Simulation summary

1. a-SiO2 slab with 4.1 surface OH per nm², MoO2Cl2 adsorbed on a full inhibitor layer of bis(dimethylamino)dimethylsilane (bound by SiMe2(NMe2)2 + H* → SiC4H12N* + C2H7N; 2.1 per nm²), 1.45 nm² cell: r²SCAN+rVV10 (remark: not checked against measurements; one patch of a glass that a learned potential made; the slab has a lower form) non-dissociative adsorption energy (negative if bound) -0.91 eV
2. β-Si3N4(0001) with 6.0 × 10¹⁴ cm⁻² OH and 6.0 × 10¹⁴ cm⁻² NH, bis(dimethylamino)dimethylsilane adsorbed, 1.50 nm² cell: r²SCAN+rVV10 (remark: not checked against measurements; the slab has a lower form) non-dissociative adsorption energy (negative if bound) -0.99 eV
3. a-TiO2 slab with 4.1 surface OH per nm², pyridine adsorbed, 1.46 nm² cell: optB88-vdW//r²SCAN+rVV10 (remark: not checked against measurements; one patch of a glass that a learned potential made) non-dissociative adsorption energy (negative if bound) -1.40 eV
4. bare Pt(111), bis(dimethylamino)dimethylsilane adsorbed, 1.07 nm² cell: RPBE//r²SCAN+rVV10 (remark: not checked against measurements; its electronic state is in doubt) non-dissociative adsorption energy (negative if bound) 0.90 eV
5. Cu(111) (clean surface), trimethoxy(phenyl)silane adsorbed, 1.48 nm² cell: r²SCAN+rVV10 non-dissociative adsorption energy (negative if bound) -1.53 eV
6. a-Si2N2O with mixed termination (1.7 NH2 + 3.4 OH + 3.4 NH per nm²), (tert-butyl)phosphine adsorbed, 1.18 nm² cell: r²SCAN+rVV10 (remark: not checked against measurements; one patch of a glass that a learned potential made; the slab has a lower form) non-dissociative adsorption energy (negative if bound) -0.54 eV
7. bare Mo(110), bis(tert-butylimido)bis(dimethylamido)molybdenum adsorbed on a full inhibitor layer of bis(dimethylamino)dimethylsilane (bound by SiMe2(NMe2)2 → SiC6H17N2* + ½ H2; 2.0 per nm²), less one molecule per cell,, 1.54 nm² cell: rev-vdW-DF2//r²SCAN+rVV10 (remark: not checked against measurements; the inhibitors move aside, over an unknown barrier) non-dissociative adsorption energy (negative if bound) -1.11 eV
8. hydroxylated m-ZrO2(-111) surface (4.5 bridging OH/nm²), tetrakis(dimethylamido)hafnium adsorbed on a full inhibitor layer of ethanol (bound by EtOH + OH* → C2H5O* + H2O; 4.5 per nm²), 1.33 nm² cell: HSE06-D3(BJ)//r²SCAN+rVV10 (remark: not checked against measurements) non-dissociative adsorption energy (negative if bound) -0.73 eV
9. a-HfO2 slab with 6.7 surface OH per nm², 1-hexyne adsorbed, 1.19 nm² cell: HSE06-D3(BJ)//r²SCAN+rVV10 (remark: not checked against measurements; one patch of a glass that a learned potential made) non-dissociative adsorption energy (negative if bound) -1.14 eV
10. Ru(0001) (clean surface), bis(ethylcyclopentadienyl)ruthenium adsorbed on a full inhibitor layer of trichloro(propyl)silane (bound by Si(nPr)Cl3 → SiC3H7Cl* + 2 Cl*; 1.3 per nm²), less one molecule per cell,, 1.57 nm² cell: rev-vdW-DF2//r²SCAN+rVV10 (remark: not checked against measurements) non-dissociative adsorption energy (negative if bound) -2.38 eV
11. H/Si(100)-(2×1) at one H per dimer atom, tricarbonyl(trimethylenemethane)ruthenium adsorbed on a full inhibitor layer of butylphosphonic acid (bound by BuPO3H2 + H* → PC4H10O3* + H2; 5.1 per nm²), less one molecule per cell,, 1.18 nm² cell: r²SCAN+rVV10 (remark: not checked against measurements) non-dissociative adsorption energy (negative if bound) -0.62 eV
12. AlN(0001) with 0.75 ML NH2 + 0.25 ML NH3 on the surface Al atoms, MoOF4 adsorbed, 1.00 nm² cell: r²SCAN+rVV10 (remark: not checked against measurements; includes a surface proton's move; the polar slab has an unscreened field) non-dissociative adsorption energy (negative if bound) -1.13 eV